Computed values

According to GFN1-xTB (tight binding), Sn in P63/mmc, No. 194 has a relative energy (diamond lattice taken as zero) of 22.17 meV/atom.